Within r2SCAN+rVV10, O-modified Ir(111) (0.25 ML O in fcc threefold hollows, 2×2) with 15.7 F per nm² adsorbed (surface unit cell of 1.02 nm²) (remark: a rebuilt layer, which a real surface needn't reach) is found to have a number of broken back bonds in the cell of 23.
initially bare anatase TiO2(001), after adsorbing 3.1 HCl per nm² (1.28 nm² cell) was studied in r2SCAN+rVV10 (remark: a rebuilt layer, which a real surface needn't reach; the starting surface has a lower form), where its number of broken back bonds in the cell equals 3.
(001) surface of hydroxylated monoclinic ZrO$_{2}$, 7.5 bridging OH groups per nm², following adsorption of 0.9 HF per nm² (surface unit cell of 1.07 nm²) was studied in r2SCAN+rVV10, where its number of broken back bonds in the cell equals 0.
a fluorinated rutile GeO$_{2}$(110) slab (initially 5.6 terminal F nm⁻² and 5.6 μ-F nm⁻²) with 0.9 O nm⁻² exchanged for 2 F each (surface unit cell of 1.07 nm²) was studied in r2SCAN+rVV10 (remark: a rebuilt layer, which a real surface needn't reach; sensitive to the slab's thickness), where its number of broken back bonds in the cell equals 3.
4H-SiC(0001), with one H on each top Si atom, after replacing 6.1 H per nm² by I (0.98 nm² cell) was studied in r2SCAN+rVV10 (remark: on the hexagonally stacked one of this polytype's two terraces), where its number of broken back bonds in the cell equals 0.